First-principles data

| Compound | System | Theory | Remark | Result |
|---|---|---|---|---|
| Ag_6/InP(110) (clean surface) | unreacted with the surface | PBEsol | the same calculation in r2SCAN+rVV10 missed its lab check; a larger cell may hold a lower, longer shape | energy of the heaped or upright form less the flat-lying form 0.09 eV |
| gas-phase reaction Cu(OH) → Cu + OH | - | a collision-limit estimate on ωB97M(2)//PBE0-D3(BJ) | not checked against measurements | upper bound on log10(k∞/s⁻¹) at 200 °C -19.6; upper bound on log10(k∞/s⁻¹) at 300 °C -13.5; upper bound on log10(k∞/s⁻¹) at 400 °C -9.2 |
| gaseous AsH2(OMe) | name: methoxyarsine | CCSD(T)//ωB97X-D3(BJ) | not checked against measurements | first vertical ionization energy 10.28 eV; ionization energy (adiabatic) 9.20 eV |
| hydroxylated α-Al<sub>2</sub>O<sub>3</sub>(0001) slab carrying 15.3 bridging OH groups per square nanometer of surface | surface O atom (bonded to H and 2 Al, and to Ta of the adsorbate; donating 2 H bonds to O; level with the adsorbate-free surface's top heavy atom; O-Al 1.92 to 2.00 Å, O-adsorbate Ta 2.21 Å) beside the adsorbed product of the step O-H* + TaCl5 → O-TaCl4* + HCl, coverage 0.73 per nm² | r2SCAN ΔSCF on r2SCAN+rVV10 geometries | its lab check passed, but had no case like this; the product may have lower forms | O 1s BE (vs. E<sub>vac</sub> of the adsorbate-free surface, one-point calibration to experiment) 536.31 eV; oxygen 1s core-electron binding energy shift (ΔCEBE) from the same level in the substrate 2.07 eV; O 1s CLS in the initial-state approximation, relative to the substrate peak 1.85 eV; final-state contribution to the O 1s core-level shift relative to the substrate peak 0.22 eV |